amorphous In-Ga-Zn-O (In:Ga:Zn = 1:2:1), O atom (neighbours Ga at 1.86 Å (which has 3 O), Ga at 1.97 Å (5 O), In at 2.13 Å (5 O); 2.78 Å from the defect) at an O vacancy (charge +1; the missing O was bonded to 2 Ga and 1 Zn; nearest metals Zn at 1.8 Å, Ga at 1.8 Å, Ga at 2.9 Å, Ga at 3.2 Å and Ga at 3.2 Å); r2SCAN meta-GGA (remark: a learned potential made the glass; this form is never the stable one in HSE06); net s spin on the atom (in its PAW sphere) 0.004 electrons; net p spin on the atom (in its PAW sphere) 0.040 electrons
amorphous In-Ga-Zn-O (In:Ga:Zn = 4:1:1), In atom (neighbours O at 2.04, 2.06, 2.20, 2.25, 2.43 and 2.45 Å; nearest metal Zn at 2.94 Å; 5.48 Å from the defect) at an O vacancy holding one H (charge 0; as H on metal; the missing O was bonded to 3 In and 1 Ga; nearest metals In at 1.8 Å, In at 1.9 Å, In at 2.5 Å, In at 3.3 Å and In at 3.4 Å); LAK on r2SCAN geometries (remark: a learned potential made the glass; it may ionize in a larger cell; this form is never the stable one in HSE06); net s spin on the atom (in its PAW sphere) 0.002 electrons; net p spin on the atom (in its PAW sphere) 0.001 electrons; net d spin on the atom (in its PAW sphere) 0.001 electrons
non-crystalline In-Zn oxide of metal composition In:Zn = 1:2, In atom (neighbours O at 2.09, 2.14, 2.21, 2.22, 2.23 and 2.33 Å; nearest metal Zn at 3.05 Å; 3.71 Å from the defect) at interstitial H (charge 0; as H on metal; nearest metals Zn at 1.7 Å, In at 2.2 Å, Zn at 2.3 Å, Zn at 2.7 Å and In at 3.2 Å); LAK on r2SCAN geometries (remark: a learned potential made the glass; the structure isn't a minimum in HSE06; this form is never the stable one in HSE06); net s spin on the atom (in its PAW sphere) -0.002 electrons; net p spin on the atom (in its PAW sphere) -0.002 electrons; net d spin on the atom (in its PAW sphere) 0.000 electrons
low-density amorphous structure of InGaZnO4 at 5.53 grams per cubic centimetre, In atom (neighbours O at 2.03, 2.09, 2.17, 2.18 and 2.21 Å; nearest metal In at 3.12 Å; 2.29 Å from the defect) at an O vacancy (charge +1; the missing O was bonded to 3 In; nearest metals In at 2.1 Å, In at 2.3 Å, In at 2.4 Å, Ga at 3.6 Å and Zn at 3.7 Å); r2SCAN meta-GGA (remark: a learned potential made the glass; this form is never the stable one in HSE06); net s spin on the atom (in its PAW sphere) 0.005 electrons; net p spin on the atom (in its PAW sphere) 0.000 electrons; net d spin on the atom (in its PAW sphere) 0.001 electrons
non-crystalline Ga-Zn oxide of metal composition Ga:Zn = 5:1, Ga atom (neighbours O at 1.84, 1.88, 1.89 and 1.98 Å; nearest metal Ga at 2.89 Å; 1.8 Å from the defect) at an O vacancy (charge +1; the missing O was bonded to 3 Ga; nearest metals Ga at 1.8 Å, Ga at 1.9 Å, Ga at 2.5 Å, Zn at 3.1 Å and Ga at 3.4 Å); HSE06 on r2SCAN geometries (remark: a learned potential made the glass; this form is never the stable one in HSE06); net s spin on the atom (in its PAW sphere) 0.027 electrons; net p spin on the atom (in its PAW sphere) 0.031 electrons; net d spin on the atom (in its PAW sphere) 0.011 electrons
non-crystalline In-Ga oxide of metal composition In:Ga = 1:1, Ga atom (neighbours O at 1.83, 1.84, 1.86 and 1.88 Å; nearest metal In at 2.99 Å; 5.71 Å from the defect) at interstitial H (charge 0; as a hydroxyl; nearest metals Ga at 2.4 Å, Ga at 2.6 Å, In at 2.7 Å, In at 2.8 Å and Ga at 2.8 Å); r2SCAN meta-GGA (remark: a learned potential made the glass; this form is never the stable one in HSE06); net s spin on the atom (in its PAW sphere) 0.003 electrons; net p spin on the atom (in its PAW sphere) 0.003 electrons; net d spin on the atom (in its PAW sphere) 0.001 electrons
non-crystalline Ga-Zn oxide of metal composition Ga:Zn = 1:5, O atom (neighbours Ga at 1.82 Å (which has 4 O), Zn at 1.95 Å (3 O), Zn at 1.99 Å (4 O); 2.47 Å from the defect) at an O vacancy (charge +1; the missing O was bonded to 1 Ga and 3 Zn; nearest metals Zn at 1.4 Å, Zn at 2.1 Å, Zn at 2.2 Å, Ga at 2.3 Å and Zn at 3.4 Å); LAK on r2SCAN geometries (remark: a learned potential made the glass; this form is never the stable one in HSE06); net s spin on the atom (in its PAW sphere) 0.003 electrons; net p spin on the atom (in its PAW sphere) 0.038 electrons
amorphous In-Ga oxide (In:Ga = 3:1), In atom (neighbours O at 2.02, 2.05, 2.12 and 2.18 Å; nearest metal Ga at 3.11 Å; 2.12 Å from the defect) at an O vacancy (charge +1; the missing O was bonded to 3 In and 1 Ga; nearest metals In at 2.1 Å, In at 2.1 Å, Ga at 2.4 Å, In at 2.6 Å and In at 3.6 Å); r2SCAN meta-GGA (remark: a learned potential made the glass; it may ionize in a larger cell; this form is never the stable one in HSE06); net s spin on the atom (in its PAW sphere) 0.027 electrons; net p spin on the atom (in its PAW sphere) 0.025 electrons; net d spin on the atom (in its PAW sphere) 0.010 electrons
non-crystalline In-Zn oxide of metal composition In:Zn = 1:1, In atom (neighbours O at 2.09, 2.12, 2.19, 2.28 and 2.32 Å; nearest metal Zn at 2.91 Å; 2.0 Å from the defect) at an O vacancy (charge +1; the missing O was bonded to 2 In and 1 Zn; nearest metals In at 1.9 Å, In at 2.0 Å, Zn at 2.1 Å, Zn at 3.4 Å and Zn at 3.4 Å); r2SCAN meta-GGA (remark: a learned potential made the glass; it may ionize in a larger cell; this form is never the stable one in HSE06); net s spin on the atom (in its PAW sphere) 0.020 electrons; net p spin on the atom (in its PAW sphere) 0.016 electrons; net d spin on the atom (in its PAW sphere) 0.008 electrons
amorphous In-Ga-Zn-O (In:Ga:Zn = 3:1:1), In atom (neighbours O at 2.02, 2.08, 2.08, 2.11 and 2.31 Å; nearest metal Ga at 3.05 Å; 4.03 Å from the defect) at an O vacancy (charge +1; the missing O was bonded to 2 In, 1 Ga and 1 Zn; nearest metals Ga at 1.6 Å, In at 2.2 Å, In at 2.3 Å, Zn at 2.6 Å and Ga at 3.2 Å); HSE06 on r2SCAN geometries (remark: a learned potential made the glass; the structure isn't a minimum in HSE06; it may ionize in a larger cell; this form is never the stable one in HSE06); net s spin on the atom (in its PAW sphere) 0.003 electrons; net p spin on the atom (in its PAW sphere) 0.000 electrons; net d spin on the atom (in its PAW sphere) 0.000 electrons
non-crystalline In-Ga oxide of metal composition In:Ga = 2:1, O atom (neighbours Ga at 1.87 Å (which has 4 O), In at 2.10 Å (3 O), In at 2.22 Å (6 O), In at 2.56 Å (6 O); 4.02 Å from the defect) at an O vacancy holding one H (charge 0; as H on metal; the missing O was bonded to 2 In and 2 Ga; nearest metals Ga at 1.9 Å, Ga at 2.1 Å, In at 2.2 Å, In at 2.6 Å and Ga at 3.4 Å); LAK on r2SCAN geometries (remark: a learned potential made the glass; it may ionize in a larger cell; this form is never the stable one in HSE06); net s spin on the atom (in its PAW sphere) 0.005 electrons; net p spin on the atom (in its PAW sphere) 0.047 electrons
amorphous In-Ga-Zn-O (In:Ga:Zn = 2:1:1), In atom (neighbours O at 2.06, 2.08, 2.15 and 2.15 Å; nearest metal Ga at 2.97 Å; 2.15 Å from the defect) at an O vacancy (charge +1; the missing O was bonded to 1 In, 2 Ga and 1 Zn; nearest metals Ga at 1.8 Å, Ga at 1.9 Å, In at 2.2 Å, Zn at 2.2 Å and In at 3.7 Å); HSE06 on r2SCAN geometries (remark: a learned potential made the glass; this form is never the stable one in HSE06); net s spin on the atom (in its PAW sphere) 0.026 electrons; net p spin on the atom (in its PAW sphere) 0.020 electrons; net d spin on the atom (in its PAW sphere) 0.009 electrons
amorphous In-Ga-Zn-O (In:Ga:Zn = 2:1:2), Zn atom (neighbours O at 1.91, 1.95, 2.03 and 2.03 Å; H at 1.78 Å; nearest metal In at 2.91 Å; 1.78 Å from the defect) at an O vacancy holding two H (charge +1; as two H on metals; the missing O was bonded to 3 In and 1 Zn; nearest metals In at 2.0 Å, Zn at 2.1 Å, In at 2.3 Å, In at 2.5 Å and Zn at 3.6 Å); HSE06 on r2SCAN geometries (remark: a learned potential made the glass; the structure isn't a minimum in HSE06; this form is never the stable one in HSE06); net s spin on the atom (in its PAW sphere) -0.012 electrons; net p spin on the atom (in its PAW sphere) -0.003 electrons; net d spin on the atom (in its PAW sphere) 0.067 electrons
amorphous In-Ga-Zn-O (In:Ga:Zn = 10:1:1), O atom (neighbours Ga at 1.84 Å (which has 3 O), In at 2.09 Å (5 O), In at 2.27 Å (6 O); 2.98 Å from the defect) at an O vacancy (charge +1; the missing O was bonded to 2 Ga and 1 Zn; nearest metals Ga at 1.8 Å, Ga at 1.9 Å, Zn at 2.1 Å, Ga at 3.2 Å and In at 3.5 Å); HSE06 on r2SCAN geometries (remark: a learned potential made the glass; it may ionize in a larger cell; this form is never the stable one in HSE06); net s spin on the atom (in its PAW sphere) 0.006 electrons; net p spin on the atom (in its PAW sphere) 0.059 electrons
amorphous In-Ga-Zn-O (In:Ga:Zn = 1:1:2), O atom (neighbours Zn at 1.99 Å (which has 4 O), Ga at 2.00 Å (4 O), Zn at 2.09 Å (4 O), In at 2.17 Å (4 O); 2.26 Å from the defect) at an O vacancy (charge +1; the missing O was bonded to 2 In and 1 Ga; nearest metals Ga at 1.8 Å, In at 2.2 Å, In at 2.2 Å, Ga at 3.3 Å and Ga at 3.5 Å); LAK on r2SCAN geometries (remark: a learned potential made the glass; it may ionize in a larger cell; this form is never the stable one in HSE06); net s spin on the atom (in its PAW sphere) 0.009 electrons; net p spin on the atom (in its PAW sphere) 0.052 electrons
amorphous In-Ga-Zn-O (In:Ga:Zn = 5:1:6), O atom (neighbours Zn at 1.93 Å (which has 3 O), Zn at 2.00 Å (4 O), Zn at 2.01 Å (4 O), Zn at 2.01 Å (4 O); 2.21 Å from the defect) at an O vacancy (charge +1; the missing O was bonded to 1 In and 3 Zn; nearest metals In at 1.6 Å, Zn at 2.0 Å, Zn at 2.2 Å, Zn at 2.6 Å and Zn at 3.0 Å); LAK on r2SCAN geometries (remark: a learned potential made the glass; this form is never the stable one in HSE06); net s spin on the atom (in its PAW sphere) 0.007 electrons; net p spin on the atom (in its PAW sphere) 0.057 electrons